[PBEsol] Hf2Mn3Fe (P63/mmc), (10-10) surface, 12.5 Å film: work function φ = 3.89 eV
[r2SCAN+SOC] monoclinic Ca3Sc2HfAs6(010) slab (No. 12), film 17.7 angstroms in thickness: work function φ = 4.21 eV
[SOGGA] tetragonal Zr2Ni2Sn(100) slab (No. 136), film 3.5 angstroms in thickness: work function φ = 3.71 eV
[HSEsol+SOC] RuN2 (Pnnm), (100) surface, 4.1 Å film: work function φ = 4.91 eV